Simulation summary

La₄SBr₅ (space group C2/m) was studied in r2SCAN+rVV10, where its colour CIELAB (L*) equals 62, its colour CIELAB (a*) equals 6, its colour CIELAB (b*) equals 17 and its colour CIELAB (C*) equals 18.

Within r2SCAN+rVV10, SnGeI4 (space group P2/m) is found to have a volume of 38.1 Å³ per atom.

Within r2SCAN + spin-orbit coupling, Na₂BaCaCl₆ (space group R3) is found to have a valence spin splitting of 0.00 meV and a conduction spin splitting of 0.00 meV.

Bi₆AtO₁₂ (space group R3̄) was studied in r2SCAN+rVV10, where its electron mass (in the ab plane) equals 7.8 m_e and its electron mass (along c) equals 3.3 m_e.